Calculated properties

* WS2, point defect Vac_S^0 in a sheet, 36-site supercell, μ_W at the W-rich limit: SevenNet-l3i5 (machine-learned potential) formation energy E_f 1.22 eV
* TiNb2MoN4 (P2/m), point defect Nb_Ti^0, 32-atom simulation cell, with respect to the elemental phases: PBEsol formation energy E_f 0.94 eV